First-principles data

With mBJ, we obtain for Ag2B2SSe3 (No. 1) (P1 ordered phase, 42% dissimilar pairs) a calculated band gap of 2.48 eV.

Calculations on In2Mg (No. 139) (+4.5% [110] uniaxial strain) with GGA-PBEsol yield a density of states within about 0.2 eV of the Fermi level of 0.433 states/eV per atom, a mean Fermi velocity of 11.38 10⁵ m/s and a uniaxial stress, positive in tension of 0.828 GPa.

With HSE06, we obtain for Ag6Au2Bi (No. 71) (+1.5% shear deformation between [100] and [001]) a calculated band gap of 0.00 eV.

With GGA-PBEsol, we obtain for Ce3Ge2Pt4Si2 (No. 71) (under an applied pressure of 1.5 GPa) a lattice constant a of 3.961 Å, a lattice constant b of 4.178 Å, a lattice constant c of 25.04 Å, a density of 11.24 g/cm³, a mean distance to the nearest neighbour of 2.591 Å and a shortest distance from Ge to its first shell of neighbours of 2.448 Å.

With HSE06, we obtain for ullmannite-type BiIrSe (-0.8% [111] uniaxial strain) a lattice constant a of 6.300 Å, a density of 12.76 g/cm³, a mean distance to the nearest neighbour of 2.588 Å, a shortest distance from Se to its first shell of neighbours of 2.537 Å, a longest distance from Se to its first shell of neighbours of 2.724 Å and a mean transverse strain of 0.226 %. As measured, unstrained BiIrSe (pyrite type, P213) has a = 6.29 Å (298 K, ordered) and a density of 12.82 g/cm³ (298 K, ordered, X-ray density).

Calculations on Pb4Se3Te2Zn (No. 166) with PET-OMat-S (machine-learned potential) yield a volume of 29.7 Å³/atom.

Calculations on BaSr4Y4 (No. 139) with WC yield a density of states within about 0.2 eV of the Fermi level of 1.798 states/eV per atom.

Calculations on CsCuSe2Zn (No. 67) with HSE06 yield a calculated band gap of 3.02 eV.

With WC, we obtain for TaAu3 (Pmmn) a density of states within about 0.4 eV of the Fermi level of 0.391 states/eV per atom.

Calculations on HfO4V (No. 12) (+0.8% biaxial strain parallel to (001)) with r²SCAN (remark: doubtful) yield a hole mass (harmonic mean over directions) of 3.825 m_e.

Calculations on Ga2GeIn2Se6Sn (No. 38) with rMS-RPBEl yield a calculated band gap of 0.00 eV.

With HSE06, we obtain for AIS (AgInS2) (No. 166) (under an applied pressure of 16 GPa) a change in volume of -14.08 %.

Calculations on 2H delafossite cuprous aluminate with r²SCAN yield an onset of strong absorption (10 per μm) of 2.929 eV, a reflectance at 589 nm of 18.15 %, a refractive index at 589 nm of 2.484, an extinction coefficient at 589 nm of 0.000, a refractive index at 193 nm of 1.644 and an extinction coefficient at 193 nm of 0.695.

With MACE-MPA-0 (machine-learned potential), we obtain for HfP4V6 (No. 187) an elastic constant C44 of 133.8 GPa, a Poisson's ratio (Hill average) of 0.287, a longitudinal speed of sound in a polycrystal of 7.392 km/s, a transverse speed of sound in a polycrystal of 4.043 km/s and an elastic Debye temperature of 563.9 K.

Calculations on CoCuRuTi (No. 47) with LDA (remark: doubtful: it includes the strain energy of another functional's geometry) yield a formation energy of -0.22 eV/atom.

With SCAN0, we obtain for CePtSi (No. 194) a calculated band gap of 0.77 eV. As measured, CePtSi (I41md) has a band gap of 0 eV (a metal, no gap).

With LDA, we obtain for La2GaAl2Pb (P-6m2) a density of states within about 0.2 eV of the Fermi level of 0.458 states/eV per atom.

Calculations on NaLiTa2S4 (P-3m1) with r2SCAN+D3(BJ) yield a calculated band gap of 0.81 eV.

With r2SCAN+D3(BJ), we obtain for 3R-CCl2Lu2 (+2% [1-100] uniaxial strain) (remark: doubtful) a hole mass (harmonic mean over directions) of 1.002 m_e.

With HSEsol, we obtain for STe2Zn3 (No. 21) (-0.75% biaxial strain parallel to (001)) a calculated band gap of 1.09 eV.

With evGW0@r2SCAN, we obtain for an ultrathin sheet of SeSn2Te (strained +1% along both in-plane axes) a calculated band gap of 1.86 eV.

With HSE06, we obtain for InN4ScY2 (No. 25) a density of 6.176 g/cm³ and a mean distance to the nearest neighbour of 2.323 Å.

Calculations on lithium fluorosilicate (Li2SiF6) (No. 150) with GGA-PBEsol yield a formation energy of -3.17 eV/atom. Measurements on it find a formation enthalpy of -688.9 kcal/mol (298 K).

Calculations on Ba3SrMg4 (P4/mmm) (+3% uniaxial strain along [001]) with r2SCAN+D4 yield a density of states within about 0.2 eV of the Fermi level of 0.846 states/eV per atom.